[BEEF-vdW on rev-vdW-DF2 geometries] bare Pt(111) surface, ordered monolayer of the thiol C11H25NS (R-SH → RS* + ½ H2, R = 11-aminoundecyl) (remark: not checked against measurements; a small difference, which magnifies errors): incremental reaction energy per added molecule (3.75 → 4.28 nm⁻², negative if exothermic) = -0.9 eV, incremental reaction energy per added molecule (4.28 → 5.00 nm⁻², negative if exothermic) = -0.5 eV
[DFT-PBEsol] tetragonal (P42/nmc) HfO2 with Mg on 3.12% of the cation sites and Ta on 6.25% of the cation sites, stress-free, one quasi-random Hf29Ta2MgO64 cell (remark: the same calculation in r2SCAN+rVV10 missed its lab check; the tetragonal cell is distorted, and is tetragonal only on average; the cell is held, and may deform if free; functionals disagree widely): direction-averaged clamped-strain static permittivity = 181.9, lowest principal clamped static permittivity ε^S = 19.1, intermediate principal value of the clamped static dielectric tensor = 56.1, largest principal low-frequency dielectric constant, clamped (fixed strain) = 470.5
[harmonic transition-state theory on r2SCAN+rVV10//rev-vdW-DF2] the reaction HCOOH* → HCOO* + H* on Mo(321) precovered with 7.2 Cl per nm², 1.11 nm² cell (remark: the same calculation in rev-vdW-DF2 missed its lab check on clean surfaces' barriers): log10 of the backward rate constant in site⁻¹ s⁻¹ at 300 °C and unit coverages = 2.8
[r2SCAN on HSE06 geometries] B1 magnesium oxide, Sc_Mg–H_i complex, charge +1, spin 1/2, about C3v symmetry, nucleus: Mg with 6 O at 2.06 to 2.14 Å, 3.62 Å from the atom with the most spin, mean of 6 alike (remark: this charge is never the stable one): e²qQ/h for ²⁵Mg = -1.95 MHz, Voronoi atomic spin population ρ = 0.002 electrons
[transition-state theory on r2SCAN+rVV10] densified amorphous SiO2, reaction Si-O + H2 → Si-H + H-O of one molecule with one Si-O bond, at one 1.65 Å bond picked for a low product, with the attacked Si bonded to 4 O, and the leaving O to 2 Si at an angle of 124° to the bond (remark: not checked against measurements; the glass is a bond-switching model; no tunnelling or back reaction): log10 of the pre-exponential factor in s⁻¹ at 25 °C, including the zero-point contribution = 12.3, log₁₀ of the elementary-step rate constant in s⁻¹ once the molecule has reached the bond, at 400 °C = -2.7, log10 of the number of reactions per bond per second at 400 °C when equilibrated with the gas at 1 bar = -10.1, log10 of the pre-exponential factor in s⁻¹ at 400 °C, including the zero-point contribution = 12.0, log₁₀ of the elementary-step rate constant in s⁻¹ once the molecule has reached the bond, at 900 °C = 3.4, log10 of the number of reactions per bond per second at 900 °C when equilibrated with the gas at 1 bar = -3.0
[r2SCAN+rVV10] hydroxylated wz-ZnO(0001) (5.6 μ-OH nm⁻²), surface O atom (bonded to 2 H and Zn; donating an H bond to O; 0.6 Å above the adsorbate-free surface's top heavy atom) beside intact adsorbed CO2, coverage 0.92 × 10¹⁴ cm⁻² (remark: the slab has an unscreened polarization field; a bond of the surface opens): smallest bond length d(O–H) = 0.96 Å, largest bonded O–H distance = 1.03 Å, bond length d(O-Zn) = 2.06 Å, H···acceptor distance of the hydrogen bond donated to O = 1.56 Å
[DD-PBE0 on HSE06 geometries] monoclinic hafnia (space group P2_1/c), Lu_Hf–Y_Hf complex, charge -1, spin 1/2, about C1 symmetry, nucleus: O with 1 Hf at 2.10 Å, 1 Lu at 2.24 Å and 1 Y at 2.34 Å, with the most spin (remark: this charge is never the stable one): isotropic hyperfine parameter a for ¹⁷O = -39.9 MHz, electron–nuclear dipolar coupling constant T for ¹⁷O (A∥ = A_iso + 2T) = -120 MHz, quadrupolar coupling constant χ of oxygen-17 = -14.8 MHz, Voronoi atomic spin population ρ = 0.814 electrons
[HSE06 ΔSCF on r2SCAN+rVV10 geometries] bare β-Si3N4(0001), surface Si atom (bonded to 3 N, and to Cl of the adsorbate; 0.3 Å below the adsorbate-free surface's top heavy atom) beside the adsorbed product of the step SiCl3* → SiCl2* + Cl* (earlier: Si2Cl6 dissociates at its bond to SiCl3; SiCl3 = trichlorosilyl), coverage 0.67 per nm² (remark: its lab check passed, but had no case like this; the surface is metastable, as it has a lower form; the product may have lower forms): Si 2p3/2 binding energy (referenced to the vacuum level of the adsorbate-free surface, calibrated to one measured line) = 107.24 eV, Si 2p3/2 CLS relative to the substrate component = 0.43 eV